Calculated properties

## trigonal zirconium tin selenide (ZrSn2Se6) (space group P-31m), ultrathin sheet, 1-layer
rVV10 results
cleavage energy: 0.4 J/m^2